Simulation summary

[ωB97M-V//ωB97X-D3(BJ)] the gas-phase dissociative electron attachment e⁻ + SeH → Se + H⁻ (remark: not checked against measurements): thermodynamic threshold (T = 0 K) = 2.43 eV
[PBE0-D3(BJ)//ωB97X-D3(BJ)] the gas-phase dissociative electron attachment e⁻ + SiH2I2 → SiH2I⁻ + I (remark: not checked against measurements): thermodynamic threshold (T = 0 K) = 0.97 eV
[ωB97M-V//ωB97X-D3(BJ)] gas-phase dissociative ionization e⁻ + HfCl4(NMe3) → HfCl3(NMe3) + Cl⁺ + 2 e⁻ (remark: not checked against measurements): thermodynamic threshold (T = 0 K) = 18.11 eV
[B2GP-PLYP-D3(BJ)//ωB97X-D3(BJ)] the gas-phase dissociative electron attachment e⁻ + ScCl2(SMe) → ScCl(SMe) + Cl⁻ (remark: not checked against measurements; an electronic state is unsure): thermodynamic threshold (T = 0 K) = 1.99 eV
[ωB97M-V//ωB97X-D3(BJ)] the gas-phase ion-pair formation e⁻ + CF3NF2 → NF2CF2⁺ + F⁻ + e⁻, parent molecule: pentafluoromethylamine (remark: not checked against measurements): thermodynamic threshold (T = 0 K) = 10.69 eV
[B2GP-PLYP-D3(BJ)//ωB97X-D3(BJ)] Zn(allyl)(g) + e⁻ → Zn(g) + allyl⁻(g) (remark: not checked against measurements): thermodynamic threshold (T = 0 K) = -0.37 eV
[ωB97M-V//ωB97X-D3(BJ)] gas-phase ion-pair formation e⁻ + InCl2(NMe3) → InCl(NMe3)⁺ + Cl⁻ + e⁻ (remark: not checked against measurements): thermodynamic threshold (T = 0 K) = 6.63 eV
[ωB97M-V//ωB97X-D3(BJ)] gas-phase ion-pair formation e⁻ + Al(iPr)2 → Al(iPr)⁺ + iPr⁻ + e⁻ (remark: not checked against measurements): thermodynamic threshold (T = 0 K) = 8.77 eV
[PBE0-D3(BJ)//ωB97X-D3(BJ)] the gas-phase dissociative electron attachment e⁻ + BMe(AsH3) → B(AsH3)⁻ (as loosely held pieces) + CH3 (remark: not checked against measurements; a ground state's spin is unsure): thermodynamic threshold (T = 0 K) = 2.68 eV
[r2SCAN-D4//ωB97X-D3(BJ)] H-loss channel forming AsH(CF3)⁻ in DEA to gaseous AsH2(CF3) (remark: not checked against measurements): thermodynamic threshold (T = 0 K) = 1.21 eV
[CCSD(T)//ωB97X-D3(BJ)] SiFCl⁺ + H + 2e⁻ channel in electron ionization of gaseous SiHFCl (remark: not checked against measurements): thermodynamic threshold (T = 0 K) = 11.98 eV
[B2GP-PLYP-D3(BJ)//ωB97X-D3(BJ)] gas-phase DEA reaction Si(CF3)Cl2 + e⁻ → Si(CF3)Cl + Cl⁻ (remark: not checked against measurements): thermodynamic threshold (T = 0 K) = -0.28 eV